RPA@r2SCAN predicts that the titanium molybdenum nitride Ti2MoN3 (P4/mmm) (remark: doubtful: the cell and its end members may not have kept one structure) has an energy relative to the composition-weighted average of MoN and TiN in their Pm-3m forms of -13.57 meV/atom.